Computed values

| Formula | Symmetry | Method | Largest persistent d-electron local moment in the paramagnet [μ_B] | Largest instantaneous d-electron local moment [μ_B] | Quasiparticle mass renormalisation |
|---|---|---|---|---|---|
| lanthanum nickel carbide (LaNiC2) | Amm2 | PBEsol+DMFT | 0.041 | 1.065 | 1.068 |